{"formula": "ordered Mg0.8Zn0.2S(001) slab", "sg": "I4/m, no. 87", "xc": "r2SCAN", "surface energy [J/m²]": 0.48}
{"formula": "As5Mg2Sn2Tl(100) slab", "sg": "P1, no. 1", "xc": "r2SCAN", "surface energy [J/m²]": 0.64}
{"formula": "Te5Ti(021) slab", "sg": "Cmcm, no. 63", "xc": "r2SCAN+D4", "surface energy [J/m²]": 0.21}
{"formula": "NaNbO2(10-10) slab", "sg": "P63/mmc, no. 194", "xc": "r2SCAN", "surface energy [J/m²]": 1.62}
{"formula": "Ag2CdGeS4(103) slab", "sg": "I-4, no. 82", "xc": "r2SCAN+rVV10", "surface energy [J/m²]": 0.61}
{"formula": "BCLa2(201) slab", "sg": "C2/m, no. 12", "xc": "PBEsol", "surface energy [J/m²]": 0.67}
{"formula": "Al3Eu(10-12) slab", "sg": "P63/mmc, no. 194", "xc": "r2SCAN", "surface energy [J/m²]": 0.97}
{"formula": "Er2Se2Te(010) slab", "sg": "Immm, no. 71", "xc": "r2SCAN+rVV10", "surface energy [J/m²]": 0.53}
{"formula": "Mg5SSe3Te(32-2) slab", "sg": "P1, no. 1", "xc": "r2SCAN", "surface energy [J/m²]": 0.52}
{"formula": "As7O32SbSc8(110) slab", "sg": "I-42m, no. 121", "xc": "r2SCAN", "surface energy [J/m²]": 0.68}
{"formula": "FeNiSi2(100) slab", "sg": "P21, no. 4", "xc": "r2SCAN", "surface energy [J/m²]": 1.68}
{"formula": "CuNbO3", "sg": "C2/m", "case": "(11-1) surface", "xc": "r2SCAN", "surface energy [J/m²]": 0.72}
{"formula": "VIr4Be3", "sg": "Pmmn", "case": "(001) surface", "xc": "r2SCAN", "surface energy [J/m²]": 2.72}
{"formula": "Pd2SbSi(001) slab", "sg": "P21/m, no. 11", "xc": "r2SCAN", "surface energy [J/m²]": 0.52}
{"formula": "chalcopyrite LiGaTe2", "sg": "I-42d", "case": "(102) surface", "xc": "r2SCAN+rVV10", "surface energy [J/m²]": 0.46}
{"formula": "NNi2W3(110) slab", "sg": "P4132, no. 213", "case": "spin-restricted", "xc": "r2SCAN", "surface energy [J/m²]": 2.95}
{"formula": "As2BiGa4Ge(021) slab", "sg": "Pmm2, no. 25", "xc": "r2SCAN", "surface energy [J/m²]": 0.61}
{"formula": "Ba2GaNbO6(10-10) slab", "sg": "P63/mmc, no. 194", "xc": "r2SCAN", "surface energy [J/m²]": 1.18}
{"formula": "O12Pd3Ta2Ti2(110) slab", "sg": "C2/m, no. 12", "xc": "r2SCAN+U", "remark": "may be polar", "surface energy [J/m²]": 1.15}
{"formula": "Al2CoGa(101) slab", "sg": "P42/mnm, no. 136", "case": "spin-restricted", "xc": "r2SCAN+rVV10", "surface energy [J/m²]": 1.79}
{"formula": "ScTiNiSi2", "sg": "Pmmn", "case": "(121) surface, no spin", "xc": "r2SCAN", "surface energy [J/m²]": 1.74}
{"formula": "Nb2S4SnTl(0001) slab", "sg": "P-3m1, no. 164", "xc": "PBEsol", "surface energy [J/m²]": 0.06}
{"formula": "AgHg2AlTe4", "sg": "I-42m", "case": "(001) surface", "xc": "r2SCAN", "surface energy [J/m²]": 0.13}
{"formula": "Ba3OSi(11-20) slab", "sg": "R-3c, no. 167", "xc": "r2SCAN+rVV10", "surface energy [J/m²]": 0.63}